Calculated properties

PrInTe2 (R-3m) | r2SCAN+rVV10 | density: 5.97 g/cm³ | energy above competing phases: 48 meV/atom
ScHf6N (No. 15) | DFT-r2SCAN | density: 11.64 g/cm³ | energy above competing phases: 35 meV/atom | cohesive energy: 6.39 eV/atom | states at Fermi level: 0.69 per eV per atom
Gd2Tl3Sn3 (Pmmm) | DFT-r2SCAN | density: 10.04 g/cm³ | energy above competing phases: 51 meV/atom | cohesive energy: 3.39 eV/atom | states at Fermi level: 0.51 per eV per atom
zircon-type LuVO4 (I41/amd) | r2SCAN+rVV10 | density: 6.35 g/cm³ | cohesive energy: 6.78 eV/atom; vs observed: density = 6.23 g/cm³ (zircon type)
Lu2Ni2Ga (No. 71) | DFT-PBEsol | density: 10.56 g/cm³ | states at Fermi level: 0.55 per eV per atom
TaCuSi (No. 62) | DFT-r2SCAN | density: 10.96 g/cm³ | energy above competing phases: 15 meV/atom | cohesive energy: 5.93 eV/atom | states at Fermi level: 0.09 per eV per atom
Sb2TeS2 (Pnma) | r2SCAN+rVV10 | density: 4.93 g/cm³ | energy above competing phases: 30 meV/atom | cohesive energy: 3.07 eV/atom
MnNi7 (No. 225) | r2SCAN+rVV10 | density: 9.02 g/cm³ | energy above competing phases: 17 meV/atom | cohesive energy: 4.81 eV/atom | states at Fermi level: 0.91 per eV per atom
DyCrO3 (No. 62) | r2SCAN+U | density: 7.99 g/cm³ | energy above competing phases: -68 meV/atom; vs observed: density = 7850 kg/m³
Nb3As5O15 (No. 30) | r2SCAN+rVV10 | density: 4.80 g/cm³ | energy above competing phases: 117 meV/atom | cohesive energy: 5.33 eV/atom
BaBiO3 (Pm-3m) | DFT-r2SCAN | density: 7.85 g/cm³ | energy above competing phases: 27 meV/atom | cohesive energy: 4.54 eV/atom | states at Fermi level: 0.16 per eV per atom; vs observed: BaBiO3 (orthorhombic): density = 7.88 g/cm³
Al5Sb3Te3 (No. 8) | r2SCAN+rVV10 | density: 4.38 g/cm³ | energy above competing phases: 14 meV/atom | cohesive energy: 3.50 eV/atom